First-principles data

Compound  Space group  Case  Method  N(E) within ~0.4 eV of E_F [states/eV per atom]
Ir  -  substitutional Pt (Pt_Ir), 1 of 27 replaced  DFT-PBEsol  0.903
SnGe₂  P-3m1  P incorporated on the Ge sublattice (P_Ge) (next to 4 Ge), 1 of 16 replaced  PBE+D3(BJ)  0.141